DFT results

At the SG4 level, the Li2TeS3(010) surface (P2_1/c, no. 14) (11.3 Å thick film) (remark: doubtful: it includes the strain energy of another functional's geometry) shows an E_surf of 1.0 J m-2.

According to r2SCAN meta-GGA, TiNi3 (C2/m) has a cell parameter a of 8.750 Å, a lattice constant b of 5.053 Å and a cell length c of 6.836 Å.

According to r2SCAN meta-GGA, AuInBi (P3m1) has a shear modulus (VRH average) of 11.97 GPa, a VRH Young's modulus of 33.94 GPa, an elastic stiffness c11 of 87.55 GPa, an elastic stiffness c12 of 61.02 GPa, an elastic stiffness c13 of 61.36 GPa and an elastic stiffness c33 of 77.60 GPa.

According to r2SCAN+rVV10, Pb(In) in Ag7In (Fm-3m, no. 225) (substituted fraction x = 1/4) has an electronic density of states near the Fermi level (within about 0.4 eV) of 0.236 states/eV per atom.

According to SevenNet-0 (machine-learned potential), Mn3Cu4Ge2 (P-62m, no. 189) has a lowest Γ-point phonon frequency excluding acoustic modes (imaginary reported as negative) of 67.17 cm^-1.

At the HISS level, a (0001) film of BaPb3 (about 14 Å thick, with In for the outermost Pb) shows an electronic density of states near the Fermi level (within about 0.2 eV) of 0.668 states/eV per atom.

At the HSE06 hybrid DFT level, the (010) surface of Cd3Se2Te (Cc) (11.4 Å film) shows a theoretical lowest direct bandgap of 1.931 eV.

According to DFT (PBEsol), HfZrSn (P-62m) has an electronic density of states near the Fermi level (within about 0.2 eV) of 0.503 states/eV per atom, a shear modulus (VRH average) of 56.40 GPa, a VRH Young's modulus of 146.4 GPa, an elastic stiffness c11 of 201.3 GPa, an elastic stiffness c12 of 86.61 GPa and an elastic stiffness c13 of 92.96 GPa.